According to r²SCAN, As1 Cs2 P1 Si1 [Ima2] has an avg. distance from As to its 2 NNs of 2.389 Å.

At the r²SCAN level, Sr2Si2As3P [C2] shows an avg. distance from As to its 2 NNs of 2.351 Å and an avg. distance from P to its 2 NNs of 2.244 Å.

According to r²SCAN, Al1 As1 Na3 P1 [C2/m] has an avg. distance from As to its 2 NNs of 2.512 Å and an avg. distance from P to its 2 NNs of 2.410 Å.

According to r²SCAN, Sr2Ca2Zn2Bi3As [Cm] has an avg. distance from As to its 2 NNs of 2.657 Å and an avg. distance from Bi to its 2 NNs of 2.823 Å.

At the r²SCAN level, Al4 As5 P3 Sr6 [P1] shows an avg. distance from As to its 2 NNs of 2.499 Å.

According to HSE06, Ba4As9P3 [P1] has an avg. distance from As to its 2 NNs of 2.386 Å.